cubic Cd<sub>3</sub>Na<sub>2</sub>Se<sub>4</sub> in P-43m, #215 was studied in PET-OMAD-S (machine-learned potential), where its enthalpy of formation equals -0.67 eV per atom.